First-principles data

GaAlSeS (space group P3m1, #156), neutral native S interstitial, 36-atom cell, from the pure elements | HSE06+D3(BJ) (remark: doubtful: it includes the strain energy of another functional's geometry) | formation energy E$_f$: 1.22 eV
Ge$_8$S$_3$Se$_4$Te (space group Pm, #6), neutral S monovacancy (site 3 of 3), 32-atom cell, from the pure elements | LDA (remark: doubtful: it includes the strain energy of another functional's geometry) | formation energy E$_f$: 2.48 eV
Ca$_2$Pt$_6$Si$_3$ (space group P31m, #157), neutral antisite Si on the Pt sublattice (10-fold site), 33-atom cell, from the pure elements | MACE-MPA-0 (machine-learned potential) | formation energy E$_f$: 0.33 eV
HfTiSi$_2$O$_8$ (space group C222, #21), neutral Hf monovacancy, 48-atom cell, from the pure elements | MACE-MPA-0+D3(BJ) (machine-learned potential) | formation energy E$_f$: 14.87 eV
BeHg$_6$Te$_7$ (space group R3, #146), neutral Cu interstitial defect, 28-atom cell, from the pure elements | r²SCAN (remark: doubtful) | formation energy E$_f$: 1.13 eV
In$_7$PAsSb$_5$ (space group P1, #1), neutral Sb monovacancy (site 3 of 5), 28-atom cell, from the pure elements | r²SCAN | formation energy E$_f$: 2.50 eV
Sc2ZrIr9 (space group P4/mmm), neutral Ir vacancy (site 1 of 4), 24-atom cell, from the pure elements | N12 (remark: doubtful: it includes the strain energy of another functional's geometry) | formation energy E$_f$: 2.85 eV
In$_2$GaAl$_3$N$_6$ (space group R3, #146), neutral N monovacancy (site 1 of 4), 48-atom cell, from the pure elements | SevenNet-0 (machine-learned potential) | formation energy E$_f$: 3.82 eV
Ca$_2$AgIn$_8$ (space group P4/mmm, #123), neutral Ca monovacancy, 33-atom cell, from the pure elements | SevenNet-0 (machine-learned potential) | formation energy E$_f$: 1.59 eV
UFe8Al4 (space group C2/m), neutral U-on-Fe antisite (site 1 of 2), 26-atom cell, from the pure elements | GGA-PBEsol (remark: doubtful) | formation energy E$_f$: 0.65 eV
SrRuSi$_3$ (space group I4mm, #107), neutral antisite Si on the Ru sublattice, 25-atom cell, from the pure elements | GGA-PBEsol | formation energy E$_f$: 0.88 eV
Ti$_6$GaSn$_2$ (space group P31m, #157), neutral antisite Sn on the Ti sublattice (11-fold site), 27-atom cell, from the pure elements | GGA-PBEsol | formation energy E$_f$: 1.47 eV
HfTaV2Ge2 (space group P4mm), neutral Ta vacancy, 24-atom cell, from the pure elements | HSE (remark: doubtful: it includes the strain energy of another functional's geometry) | formation energy E$_f$: 3.22 eV
SnGe$_5$N$_8$ (space group I$\bar{4}$, #82), neutral antisite Sn on the Ge sublattice (site 2 of 2), 28-atom cell, from the pure elements | LDA (remark: doubtful: it includes the strain energy of another functional's geometry) | formation energy E$_f$: 0.37 eV
Au$_3$Ag$_2$In (space group Pmmn, #59), neutral antisite In on the Ag sublattice, 24-atom cell, from the pure elements | rMS-RPBEl (remark: doubtful: it includes the strain energy of another functional's geometry) | formation energy E$_f$: 0.11 eV
In$_3$GaS$_3$Se$_3$ (space group R3, #146), neutral Ga monovacancy, 40-atom cell, from the pure elements | optB88-vdW (remark: doubtful: it includes the strain energy of another functional's geometry) | formation energy E$_f$: 3.36 eV
Ca$_2$Rh (space group I4/mcm, #140), neutral Rh monovacancy, 24-atom cell, Ca-rich | PET-OMAD-S (machine-learned potential) | formation energy E$_f$: 0.11 eV
Hf$_6$CuAs$_2$ (space group P31m, #157), neutral As monovacancy, 27-atom cell, from the pure elements | HSE (remark: doubtful: it includes the strain energy of another functional's geometry) | formation energy E$_f$: 4.95 eV
WRh$_6$Sn (space group P4/mmm, #123), neutral W monovacancy, 32-atom cell, from the pure elements | PET-MAD-S 1.6 (machine-learned potential) | formation energy E$_f$: 3.61 eV
TaMo$_2$ (space group P$\bar{3}$m1, #164), neutral Ta monovacancy, 36-atom cell, Mo-rich | GGA-PBEsol | formation energy E$_f$: 4.13 eV
Hf3S2SeTe3 (space group Cm), neutral Hf vacancy (next to 3 S, 2 Se and 1 Te), 27-atom cell, from the pure elements | HSE06+D3(BJ) (remark: doubtful: it includes the strain energy of another functional's geometry) | formation energy E$_f$: 6.08 eV
Hf$_3$Ta$_2$S$_2$Se$_8$ (space group Cm, #8), neutral Hf monovacancy (site 3 of 3), 30-atom cell, from the pure elements | HSE06+D3(BJ) (remark: doubtful: it includes the strain energy of another functional's geometry) | formation energy E$_f$: 6.11 eV
Ga6Al2P5As3 (space group Pm), neutral P interstitial, 32-atom cell, from the pure elements | GGA-PBEsol | formation energy E$_f$: 2.62 eV
YbIr2 (space group Fd-3m), neutral Ir-on-Yb antisite, 24-atom cell, Ir-rich | r²SCAN-L (remark: doubtful: it includes the strain energy of another functional's geometry) | formation energy E$_f$: 1.88 eV